DFT results

Task: estimate the r2SCAN+rVV10 result for a surface Co atom (bonded to 7 Si, and to Hf of the adsorbate; 0.6 Å below the adsorbate-free surface's top heavy atom; one of 3 alike) beside reacted HfCl4 (split into Cl3Hf (on Co and Si) and Cl (on Co and Si)) on clean Si-Co-Si trilayer-terminated CoSi2(111) (at a coverage of 0.91/nm²) (remark: other products may be lower).
Answer: shortest bond length Co-Si 2.26 Å, longest bond length Co-Si 2.37 Å and bond length Co-Hf (to the adsorbate) 2.93 Å